PBEsol (partly with r2SCAN force constants) + T-matrix and Boltzmann transport gives Co_C in 3C-SiC (1×10²⁰ defects per cm³ at 300 K, +2 charge state, spin 1/2, Co relaxed to an interstitial-like position next to its vacated site, excluding scattering by free carriers, within the relaxation time approximation) (remark: the same calculation in r2SCAN missed its lab check on dopants that give free carriers; the defect's scattering is probably a little low; leaves out scattering by the defect's spin or reorientation; may not be converged in the phonon mesh; from a small supercell, whose images affect the defect strongly; the force constants are rough; sensitive to a small gap between the defect's levels) a phonon frequency at 50% cumulative lattice thermal conductivity of 1.8 THz and a MFP below which phonons contribute 50% of the lattice thermal conductivity of 3000 nm.